ordered Ta0.5Nb0.5VO5 (P4, #75), ε_[001] = +0.8%, uniaxial / SevenNet-0 (machine-learned potential) / energy relative to the unstrained cell: 0.231 meV/atom / uniaxial stress, positive in tension: 0.652 GPa
SnCuAg (I4/mmm, #139), +2% [110] uniaxial strain, lateral dimensions fixed / PET-MAD-S 1.6 (machine-learned potential) / energy relative to the unstrained cell: 2.048 meV/atom / uniaxial stress, positive in tension: 1.752 GPa
WZ InAs, under biaxial strain of +1% in the (0001) plane / PBEsol / energy relative to the unstrained cell: 1.724 meV/atom / mean in-plane stress, positive in tension: 1.154 GPa
stannite CdCu2GeSe4, under biaxial strain of -1.5% in the (110) plane / PBEsol / energy relative to the unstrained cell: 3.627 meV/atom / mean in-plane stress, positive in tension: -1.664 GPa
Ga4AlP2As3 (R3m), +0.5% biaxial strain in the (0001) plane / GFN1-xTB (tight binding) / energy relative to the unstrained cell: 0.484 meV/atom / mean in-plane stress, positive in tension: 0.652 GPa
MgS (P63mc, #186), under biaxial strain of +1% in the (0001) plane / PET-OMat-S (machine-learned potential) / energy relative to the unstrained cell: 1.391 meV/atom / mean in-plane stress, positive in tension: 0.953 GPa
MoW2Si6 (C222, #21), ε_[100] = +2.4%, uniaxial / r2SCAN / energy relative to the unstrained cell: 9.244 meV/atom / uniaxial stress, positive in tension: 8.933 GPa
GaInNAs (P3m1, #156), ε_[11-20] = +1.2%, uniaxial / MACE-MPA-0 (machine-learned potential) / energy relative to the unstrained cell: 0.588 meV/atom / uniaxial stress, positive in tension: 0.804 GPa